r2SCAN run on Pt3Ni2CuAl6 (Cmmm), neutral Al-on-Ni antisite, 24-atom cell (remark: doubtful: a label or description may not fit the structure that was computed) finished: average outward breathing displacement of the defect's nearest neighbours = 0.052 Å
r2SCAN run on SrCaY4S8 (R3m, no. 160), neutral missing S atom (VS) (next to 1 Ca, 1 Sr and 2 Y), 28-atom cell finished: average outward breathing displacement of the defect's nearest neighbours = -0.103 Å, largest displacement of a host atom = 0.342 Å
r2SCAN run on BaAg10Zn2 (P-1), neutral Zn-on-Ag antisite (site 1 of 6), 26-atom cell finished: average outward breathing displacement of the defect's nearest neighbours = -0.034 Å, largest displacement of a host atom = 0.078 Å
r2SCAN run on Ca2Pd4Ga3Sb (P-4m2, no. 115), neutral missing Ga atom (VGa) (4-fold site), 30-atom cell finished: average outward breathing displacement of the defect's nearest neighbours = 0.162 Å, largest displacement of a host atom = 0.179 Å